First-principles data

Formula & Case & Theory & Remark & Uncorrected vacancy formation energy referenced to N2 at 0 K [eV] \\
\hline
(0001)-oriented wurtzite AlN between shorted (111)-oriented aluminum electrodes & 8 cation planes thick, fcc Al strained to fit the film, abrupt single-domain model, polarized from bottom to top, with one N vacancy in the layer of cation plane 5 from the bottom, one per 58 Å², neutral cell & RPBE on r²SCAN+rVV10 geometries & not checked against measurements; an electrode reconstructed & 4.78 \\